Task: estimate the r2SCAN result for an O atom (bonded to 2 In, 1 Ga and 1 Zn; 2.93 Å from the defect) at an O vacancy (charge +2; the missing O was bonded to 1 In, 1 Ga and 2 Zn; nearest metals Ga at 2.2 Å, In at 2.4 Å, Zn at 2.7 Å, Zn at 2.9 Å and Ga at 3.3 Å) in amorphous InGaZnO4 (cooled at 270 K/ps) (remark: not checked against measurements; a learned potential made the glass; without the cell's charged background, about 0.2 eV higher per unit of positive charge; with the core hole its sign may differ).
Answer: initial-state O 1s binding-energy shift (relative to its element's mean in the defect-free film) 0.06 eV and initial-state O 1s binding-energy shift (relative to the same atom without the defect) 0.05 eV